First-principles data

crystal	case	method	Te 5p character of the excess-electron orbital in the relaxed anion [%]	O 2p character of the excess-electron orbital in the relaxed anion [%]	RMS orbital radius of the additional electron in the relaxed negative ion [Å]
gaseous TeH(OtBu)	name: (tert-butoxo)hydridotellurium	ωB97M-V//ωB97X-D3(BJ)	64	25	2.1